{"compound": "Li4SO", "space_group": "P4/mmm", "method": "AM05", "remark": "doubtful: the cell and its end members may not have kept one structure", "ΔE_mix vs. Fm-3m Li2S and Fm-3m Li2O [meV per atom]": 120.8}